Fe$_{2}$Ge$_{2}$O$_{7}$Sr in #63; r2SCAN meta-GGA; largest atomic spin magnetic moment 3.580 μB
Cs4HgCdTe2 in R-3m, -2% biaxial strain in the (0001) plane; PET-OMAD-S (machine-learned potential); volume per atom 41.1 Å³/atom
ordered AlP$_{0.375}$As$_{0.625}$ in #8, Cm atomic arrangement with 46% mixed pairs; WC; hole effective mass (harmonic mean over directions) 0.260 mₑ
GeCoSi in F-43m; SevenNet-0 (machine-learned potential); G$_{VRH}$ 17.58 GPa; modulus of elasticity (Hill average) 50.59 GPa; elastic constant C$_{11}$ 160.7 GPa; elastic constant C$_{12}$ 127.1 GPa; elastic constant C$_{44}$ 18.14 GPa; Voigt-Reuss-Hill Poisson ratio ν$_{VRH}$ 0.439
GaHgSSe in #187; rVV10; formation enthalpy -0.23 eV per atom
omega-Ti, at 8 gigapascals; DFT (PBEsol) (remark: without LO-TO splitting); highest phonon wavenumber at q = 0 (without LO–TO splitting) 238 1/cm
PbZnS2 in R3m; vdW-DF-cx; volume per atom 26.3 Å³/atom
SnHf2SiO8 in Pmmm; SevenNet-l3i5 (machine-learned potential); volume per atom 11.6 Å³/atom